DFT results

bare molybdenum(110) versus amorphous SiO2, OH coverage 4.1 nm⁻², initial uptake of MoCl5 after the inhibitor acetone (100 Pa; a full layer wherever it stays), precursor at 10 Pa by transition-state theory on r2SCAN+rVV10 (no better than guessing on published processes) (remark: this method missed its lab check on sticking probabilities; first steps on ideal surfaces, not a film's selectivity; one patch of a glass that a learned potential made; the limits are for a further step that takes 1 s or no time; the slab has a lower form; this approach missed its lab check on selectivity; uptake on Mo(110) is rough; uptake on SiO2 may be too low) -> lower limit of the common logarithm of the Mo(110)-to-SiO2 uptake-rate ratio at 400 °C -1.7, lower limit of the common logarithm of the Mo(110)-to-SiO2 uptake-rate ratio at 550 °C -3.9, maximum log10 ratio of uptake rates, Mo(110) over SiO2, at 400 °C (upper bound) 1.8, maximum log10 ratio of uptake rates, Mo(110) over SiO2, at 550 °C (upper bound) 2.2